r2SCAN meta-GGA run on Na5IO4Cl2 (Amm2) finished: m*_DOS (electrons) = 5.9 m_e, effective density of states for electrons at room temperature = 3.6e+20 per cm³, gap to the next-higher conduction band = 0.95 eV, effective mass (holes) = 14 m_e, hole DOS effective mass = 10 m_e, 300 K effective density of valence-band states N_V = 8.3e+20 per cm³